Simulation summary

At the rev-vdW-DF2 level, the CCHO* + O* → CCO* + OH* step on the (111) surface of Mo (remark: not checked against measurements) shows a reaction energy at infinite separation of the adsorbed species of 0.35 eV.
According to rev-vdW-DF2//r²SCAN+rVV10, the etch step *RuF4 + *F → RuF5(g) (the Ru is an adatom, and takes F from the terrace) on Ru(0001) with 1.0 F/nm² on the terrace (1.01 nm² cell) (remark: not checked against measurements; its electronic state is in doubt; other bonds change too; the open-shell product is less sure) has a reaction energy to the separated products of 4.71 eV.
According to rev-vdW-DF2//r²SCAN+rVV10, the reaction WCl5 → WCl4* + Cl* on bare TiN(100) (1.16 nm² cell) (remark: not checked against measurements; its electronic state is in doubt) has a reaction energy from the separated reactants to the adsorbed products of -5.25 eV.
At the r²SCAN+rVV10//rev-vdW-DF2 level, the reaction Al(CH3CH(CH2)CH3)2(N(CH3)2)* → Al(CH3CH(CH2)CH3)(N(CH3)2)* + CH3CH(CH2)CH3* on Al-terminated γ-TiAl(110) (remark: this method puts whole depositions too far uphill; the slab's lower magnetic state isn't used) shows a reaction energy at infinite separation of the adsorbed species of -0.28 eV.
According to rev-vdW-DF2, the reaction Si(CH3)2(OCH(CH2N(CH3)2)(CH3))* → dmap* + Si(CH3)2* on Cu(111) (dmap: 1-dimethylamino-2-propoxide) (remark: not checked against measurements) has a reaction energy at infinite separation of the adsorbed species of 0.76 eV.
At the rev-vdW-DF2//r²SCAN+rVV10 level, the reaction Si-H* + MoOCl4 → Si-(MoOCl4·H)* on H/Si(100)-(2×1) at one H per dimer atom (1.18 nm² cell) (remark: not checked against measurements) shows a reaction energy from the separated reactants to the adsorbed products of -0.42 eV.
At the optB88-vdW//r²SCAN+rVV10 level, the reaction O-H* + B2H6 → O-BH2* + BH3* + H2 (with further changes of bonds) on a-SiO₂ (4.1 OH/nm²) (1.45 nm² cell) (remark: not checked against measurements; one patch of a glass that a learned potential made; the slab has a lower form) shows an annealed-surface reaction energy, separated reactants to separated products of -0.37 eV.
At the rev-vdW-DF2 level, the CH₃N(CH₃)CHCHN(CH₃)CH₃* → CH₃N(CH₂)CHCHN(CH₃)CH₃* + H* step on the Ni-terminated δ-Ni₂Si(100) slab (axes b < a < c) (remark: not checked against measurements) shows a reaction energy at infinite separation of the adsorbed species of 0.14 eV.
At the optB88-vdW//rev-vdW-DF2 level, the reaction CHCCCH2CHC* + O* → CHCCCHCHC* + OH* on Rh(211) (remark: not checked against measurements) shows a reaction energy at infinite separation of the adsorbed species of -0.19 eV.
According to r²SCAN+rVV10//rev-vdW-DF2, Ni(PF₃)₃(ads) → Ni(PF₃)₂(ads) + PF₃(ads) on NiSi₂(111) with Si termination (remark: this method puts whole depositions too far uphill) has a reaction energy at infinite separation of the adsorbed species of 0.16 eV.
At the RPBE//rev-vdW-DF2 level, *ScBr₃ + *AlI₂ → *AlBrI₂ + *ScBr₂ on the mixed Al/Sc-terminated Al₃Sc(111) surface (remark: this method puts whole depositions too far uphill) shows a reaction energy at infinite separation of the adsorbed species of 0.70 eV.
At the HSE06-D3(BJ)//r²SCAN+rVV10 level, the reaction O-H* + HfCp(NMe2)3 → O-Hf(C5H5)(NMe2)2* + HNMe2 (HfCp(NMe2)3 = (cyclopentadienyl)tris(dimethylamido)hafnium) at a full inhibitor layer of methanethiol (bound by MeSH + OH* → CH3S* + H2O; 3.3 per nm²), less one molecule per cell, on a-HfO₂ (6.7 OH/nm²) (1.19 nm² cell) (remark: not checked against measurements; a spectator ligand has slipped on or left its metal; one patch of a glass that a learned potential made) shows a reaction energy from the separated reactants to the adsorbed products of -1.63 eV.
According to r²SCAN+rVV10, the reaction AlMe3 → C3H8Al* + H* (by C-H scission; AlMe3 = trimethylaluminium) at a full inhibitor layer of bis(dimethylamino)dimethylsilane (bound by SiMe2(NMe2)2 → SiC4H12N* + C2H6N*; 1.3 per nm²) on bare tungsten(110) (1.48 nm² cell) (remark: not checked against measurements) has a reaction energy from the separated reactants to the adsorbed products of -1.48 eV.
According to optB88-vdW//rev-vdW-DF2, the reaction W(CH₃)₂* + H* → W(CH₃)* + CH₄* on Si-terminated tetragonal WSi₂(112) (remark: this method puts whole depositions too far uphill) has a reaction energy at infinite separation of the adsorbed species of 0.22 eV.
According to RPBE//rev-vdW-DF2, *SiHCl → *SiH + *Cl on the Ni/Si-terminated NiSi(111) facet (remark: not checked against measurements) has a reaction energy at infinite separation of the adsorbed species of -0.81 eV.
According to rev-vdW-DF2//r²SCAN+rVV10, the reaction SiH2Cl* + H* → SiH2* + HCl(g) (elimination from an adsorbed fragment; the group's Cl leaves with the other site's H, and its Si atom bonds to that site) at neighbouring atoms of two dimers in one row (Ge-SiH2Cl and Ge-H) on Si(001)-(2×1) with all other surface sites capped by H (2.36 nm² cell) (remark: not checked against measurements) has a reaction energy to the separated products of 1.69 eV, a ΔE_rxn (adsorbed products, before desorption) of 1.49 eV and a ΔE_des of the gaseous product of 0.20 eV.
At the optB88-vdW//rev-vdW-DF2 level, AlCl* + H* → Al* + HCl* on the Al-terminated Al₃Ti(110) surface (remark: this method puts whole depositions too far uphill) shows a reaction energy at infinite separation of the adsorbed species of 1.64 eV.
At the optB88-vdW//rev-vdW-DF2 level, Al(CH₂CHCH₂)Cl₂* → AlCl₂* + CH₂CHCH₂* on Al/Co-terminated CoAl(110) (remark: this method puts whole depositions too far uphill) shows a reaction energy at infinite separation of the adsorbed species of -0.09 eV.
At the rev-vdW-DF2 level, cleavage of chlorine from surface-bound SiCl₂I₂, with SiClI₂ and Cl both staying adsorbed, on tetragonal MoSi₂(112) terminated by silicon (remark: not checked against measurements; an adsorbate has partly split) shows a reaction energy at infinite separation of the adsorbed species of -1.28 eV.
At the rev-vdW-DF2 level, the dissociation of adsorbed IrH(PF₃)₄ into adsorbed Ir(PF₃)₄ and H on Ir(111) (remark: this method puts whole depositions too far uphill) shows a reaction energy at infinite separation of the adsorbed species of -1.10 eV.
At the RPBE//rev-vdW-DF2 level, the reaction SiCH3* + H* → CH4* + Si* on Si-terminated MnP-type RhSi(011) (axes b < a < c) (remark: not checked against measurements) shows a reaction energy at infinite separation of the adsorbed species of 0.03 eV.
At the r²SCAN+rVV10//rev-vdW-DF2 level, SiH₃CH₃* → CH₃* + SiH₃* on Co/Si-terminated CoSi(100) (remark: not checked against measurements; the slab's lower magnetic state isn't used) shows a reaction energy at infinite separation of the adsorbed species of -0.16 eV.
At the optB88-vdW//r²SCAN+rVV10 level, the reaction HfCp(OMe)3 → Hf(C5H5)(OMe)2* + OMe* (with one of the surface's OH pulled off it and onto the Hf; HfCp(OMe)3 = (cyclopentadienyl)trimethoxohafnium) on hydroxylated ZrO₂(-111) in the monoclinic phase, with 4.5 bridging OH/nm² (1.33 nm² cell) (remark: not checked against measurements; the product is barely a minimum) shows a reaction energy from the separated reactants to the adsorbed products of -2.20 eV.
At the optB88-vdW//r²SCAN+rVV10 level, the reaction O-H* + MoOCl4 → O-MoOCl3* + HCl at a full inhibitor layer of acetic acid (bound by AcOH + OH* → C2H3O2* + H2O; 5.4 per nm²), less one molecule per cell, on a-Al₂O₃ (7.2 OH/nm²) (1.11 nm² cell) (remark: not checked against measurements; a surface atom is drawn up, over an unknown barrier; one patch of a glass that a learned potential made; the reference layer relaxed to a lower form; the slab has a lower form) shows a reaction energy from the separated reactants to the adsorbed products of 0.40 eV and a reaction energy from the separated reactants to the separated products of 0.59 eV.